## Cl on O's site in amorphous InGaZnO4, at an O site originally bonded to Ga at 1.93 Å, Zn at 1.95 Å, Ga at 1.97 Å
HSE06 results
remark: a learned potential made the glass; not checked against measurements; one site in one model
reaction energy for filling the oxygen vacancy with ½Cl₂ (charge state 0 → +1, Fermi level at the CBM, negative if favorable): -2.53 eV
reaction energy for filling the oxygen vacancy with ½Cl₂ (charge state +2 → +1, Fermi level at the CBM, negative if favorable): -1.40 eV